Q: What does r2SCAN on HSE06 geometries give for B$_{\mathrm{Si}}$-C$_{\mathrm{N}}$ in disilicon dinitride oxide [Cmc2$_{1}$, No. 36] (charge -1, spin 1/2, about C1 symmetry, nucleus: Si with 1 O at 1.63 Å and 3 N at 1.70 to 1.74 Å, 4.2 Å from the atom with the most spin) (remark: the isotropic part lacks core polarization)?
A: The isotropic ²⁹Si hyperfine coupling a is -8.54 MHz and the axial ²⁹Si hyperfine coupling b (A∥ = a + 2b) is -0.73 MHz.

Task: estimate the rev-vdW-DF2 result for the band of the symmetric Co-Mo stretch of Mo bonded to three Cl, five Co and O (mixed with the motion of the slab's own bonds; one mode per cell) at the reacting site after the step MoOCl4 → MoOCl3* + Cl* on pristine Co(0001) slab (0.8 nm² surface cell) (remark: not checked against measurements; the product may have lower forms; less sure, as it couples to atoms that were held).
Answer: infrared intensity (per cell, field normal to the surface) 0.1 km/mol